First-principles data

Crystal	Symmetry	Functional	Remark	Softest optical mode frequency at q = 0 (negative if unstable) [cm⁻¹]
LaFe	Cmcm	PBEsol	doubtful: it relaxed to a cell whose proportions differ from the given one's by over 8%	73.82
AgAuNiIn	P3m1	PBEsol	-	53.95
ReFeRhGe	F4̄3m	MACE-MPA-0 (machine-learned potential)	-	95.94
MgCd₃Zn₂Se₆	P3m1	PET-OMAD-S+D3(BJ) (machine-learned potential)	-	19.80
V7Ni	Im-3m	MEAM (force field)	-	124.7
Rb₃NiH₆	Fm3̄m	r²SCAN	-	77.41
Fe₅Ge₇	I4mm	MACE-MPA-0 (machine-learned potential)	-	82.16
LiLuNiPb	F4̄3m	PET-OMat-S (machine-learned potential)	-	116.3
Cu₄Ga₄SeSTe₆	Pm	PET-MAD-S 1.6 (machine-learned potential)	-	-48.90
TlLuTe2	P63/mmc	CAM-B3LYP+SOC	-	23.54
ordered SnS₀.₆Te₀.₄	Immm	PET-MAD-S 1.6 (machine-learned potential)	-	-123.5
Sr₂Cu₂SnGe₃	Amm2	PET-OMAD-S (machine-learned potential)	-	43.24